Simulation summary

We ran DFT-r2SCAN on Ti3N4 (C2/m) and found that its theoretical density is 4.46 g/cc and its cohesive energy of the solid is 6.38 eV per atom. When ScSn (I41/amd) (no spin) is calculated with DFT-r2SCAN, the theoretical density is 6.00 g/cc, the cohesive energy of the solid is 4.34 eV per atom and the electronic DOS g(E_F) is 0.271 per eV per atom. When HfNiAs2 (C2/m) is calculated with r²SCAN+rVV10, the theoretical density is 9.16 g/cc, the decomposition energy (negative if stable) is 43 meV/atom, the cohesive energy of the solid is 5.16 eV per atom and the electronic DOS g(E_F) is 0.31 per eV per atom. When NiMnO3 (Pnnm) is calculated with r²SCAN+U, the theoretical density is 5.31 g/cc and the decomposition energy (negative if stable) is 157 meV/atom. We ran DFT-r2SCAN on Ba4TiTa3O12 (P4/mmm) and found that its theoretical density is 8.14 g/cc, its decomposition energy (negative if stable) is 14 meV/atom, its cohesive energy of the solid is 6.78 eV per atom and its electronic DOS g(E_F) is 0.15 per eV per atom. When SrZnSn5 (Cmc21) is calculated with DFT-r2SCAN, the theoretical density is 5.58 g/cc, the decomposition energy (negative if stable) is 83 meV/atom, the cohesive energy of the solid is 2.98 eV per atom and the electronic DOS g(E_F) is 0.04 per eV per atom. When Ni2Bi (C2/m) is calculated with r²SCAN+rVV10, the theoretical density is 10.58 g/cc, the decomposition energy (negative if stable) is 41 meV/atom, the cohesive energy of the solid is 4.08 eV per atom and the electronic DOS g(E_F) is 0.85 per eV per atom. When BaGa2TiO6 (P1) is calculated with DFT-r2SCAN, the theoretical density is 4.80 g/cc, the decomposition energy (negative if stable) is 127 meV/atom and the cohesive energy of the solid is 5.57 eV per atom. When NiSeO3 (Pnma) is calculated with r²SCAN+U, the theoretical density is 5.59 g/cc and the decomposition energy (negative if stable) is 17 meV/atom. We ran DFT-r2SCAN on MgTcO3 (R3c) and found that its theoretical density is 5.35 g/cc and its cohesive energy of the solid is 5.48 eV per atom. When MnGaSi (Pmma) is calculated with DFT-r2SCAN, the theoretical density is 6.05 g/cc, the decomposition energy (negative if stable) is 58 meV/atom, the cohesive energy of the solid is 3.75 eV per atom and the electronic DOS g(E_F) is 0.31 per eV per atom. We ran r²SCAN+rVV10 on Cd4AlPTe4 (P21) and found that its theoretical density is 5.44 g/cc, its decomposition energy (negative if stable) is 59 meV/atom and its cohesive energy of the solid is 2.76 eV per atom. We ran r²SCAN+U on MgCrW2O8 (Cmmm) and found that its theoretical density is 7.33 g/cc. When Ga2ReN3 (Cm) is calculated with DFT-r2SCAN, the theoretical density is 8.90 g/cc, the decomposition energy (negative if stable) is 135 meV/atom, the cohesive energy of the solid is 4.92 eV per atom and the electronic DOS g(E_F) is 0.22 per eV per atom. We ran r²SCAN+rVV10 on PdScAlTe5 (P4/nmm) and found that its theoretical density is 6.44 g/cc, its decomposition energy (negative if stable) is 291 meV/atom, its cohesive energy of the solid is 3.57 eV per atom and its electronic DOS g(E_F) is 0.34 per eV per atom. When K2VO(SeO4)2 (Cc) is calculated with r²SCAN+U+rVV10, the theoretical density is 3.74 g/cc and the decomposition energy (negative if stable) is 1 meV/atom. We ran DFT-r2SCAN on PbGe2O6 (P321) and found that its theoretical density is 7.77 g/cc, its decomposition energy (negative if stable) is 27 meV/atom and its cohesive energy of the solid is 4.59 eV per atom. When Cs3TmSb2 (Ibam) is calculated with DFT-r2SCAN, the theoretical density is 4.46 g/cc and the decomposition energy (negative if stable) is -31 meV/atom. When ScIn3S6 (C2/c) is calculated with r²SCAN+rVV10, the theoretical density is 4.14 g/cc, the decomposition energy (negative if stable) is 27 meV/atom and the cohesive energy of the solid is 4.17 eV per atom. When LaGaWO6 (P21/c) is calculated with DFT-r2SCAN, the theoretical density is 7.05 g/cc, the decomposition energy (negative if stable) is 90 meV/atom and the cohesive energy of the solid is 6.21 eV per atom. When rock salt MnN is calculated with DFT-r2SCAN, the theoretical density is 6.23 g/cc, the cohesive energy of the solid is 4.60 eV per atom and the electronic DOS g(E_F) is 0.305 per eV per atom. When Fe9Al13Ge2 (C2/m) is calculated with DFT-r2SCAN, the theoretical density is 5.54 g/cc, the decomposition energy (negative if stable) is 50 meV/atom, the cohesive energy of the solid is 4.20 eV per atom and the electronic DOS g(E_F) is 0.20 per eV per atom. When V7CrGa4N4 (Pm) is calculated with DFT-r2SCAN, the theoretical density is 6.60 g/cc, the decomposition energy (negative if stable) is 26 meV/atom, the cohesive energy of the solid is 4.98 eV per atom and the electronic DOS g(E_F) is 0.48 per eV per atom. We ran DFT-r2SCAN on Cs(O2)2Cl (Cm) and found that its theoretical density is 2.81 g/cc, its decomposition energy (negative if stable) is 50 meV/atom and its cohesive energy of the solid is 2.94 eV per atom. In the lab, Cs(O2)2Cl (H0_2, Pnma) shows a density of 3.327 g/cm³.